Computed values

| Compound | System | Functional | Remark | Result |
|---|---|---|---|---|
| film of Pbca HfO2(001) on Pnma NiSi(001) | - | r2SCAN+rVV10 | this method missed its lab check | static εzz of the film (z along the normal) 19.1 |
| Pm-3n Mo3Si(100) on I4/mmm Ca4Bi2O(001) | - | r2SCAN+rVV10 with HSE06 band edges | this method failed a lab check: a barrier's change between two metals on one substrate | electron Schottky barrier 1.38 eV; hole Schottky barrier -0.45 eV |
| Si(111)/Ni3Si interface, with In segregated at the interface | - | r2SCAN with HSE06 band edges | this method failed its lab check | electron Schottky barrier 0.62 eV; hole Schottky barrier 0.50 eV |
| H_i at the Mo(110)/4H-SiC(0001) interface | impurity sheet density 0.61×10¹⁴ cm⁻² | DFT (r2SCAN) | an idealized interface; this method failed its lab check on Si and Ge | change in n-type Schottky barrier height (doped − undoped) 0.01 eV |
| Si2N2O(110) (sinoite type)–Ga(010) interface | - | r2SCAN+rVV10 with HSE06 band edges | - | electron Schottky barrier 4.12 eV |
| two-layer Bi4Te3Se3 slab | - | r2SCAN+rVV10 | this method failed a lab check: work of separation | interfacial work of separation 0.286 J m⁻² |
| AlGaAs2(001)/Re interface | - | r2SCAN with HSE06 band edges | this method failed a lab check: a barrier's change between two contacts on one III–V crystal; this method failed a lab check: a barrier's change between two nitrides or other such compounds on Si or Ge | electron Schottky barrier 1.05 eV; hole Schottky barrier 0.69 eV |
| CoSi2(111) (fluorite type)–Cd(0001) interface | - | r2SCAN+rVV10 | - | ideal work of separation (W_sep) 1.80 J m⁻²; work of adhesion (capped at twice the metal surface energy) 0.92 J m⁻²; Young's contact angle 0 degrees; vertical distance across the interface 2.82 Å |
| I-4 BAsO4(100) on P4/nmm NaMgAs(001) | - | r2SCAN+rVV10 with HSE06 band edges | - | valence band step from NaMgAs to BAsO4 -6.34 eV; conduction band step from NaMgAs to BAsO4 -1.35 eV |
| P-3m1 Pr2O3(01-11) contacted by Pnma PtGe(011) | - | r2SCAN+rVV10 with HSE06 band edges | this method failed a lab check: a barrier's change between two metals on one substrate; 4f levels left out | electron Schottky barrier 2.21 eV; hole Schottky barrier 2.98 eV |
| F-43m CdS(100) on P63/mmc YCuO2(11-20) | - | r2SCAN+rVV10 with HSE06 band edges | - | valence band step from YCuO2 to CdS 0.03 eV; conduction band step from YCuO2 to CdS -1.78 eV |
| Fm-3m ZrO2(110) on Fm-3m Ni(110) | - | r2SCAN+rVV10 | this method missed its lab check | high-frequency relative permittivity ε∞ of the film normal to the interface 5.33 |